Computed values

formula; space group; theory; result
Pa3Al; I4/mmm; r2SCAN+rVV10; "work of adhesion to Al(001) (r2SCAN+rVV10) 2.86 J/m2; wetting ratio with the aluminum (001) surface calculated using r2SCAN with the rVV10 van der Waals correction 1.168"
Ba3O; Cmme; r2SCAN+rVV10; work of adhesion to Al(001) (r2SCAN+rVV10) 1.39 J/m2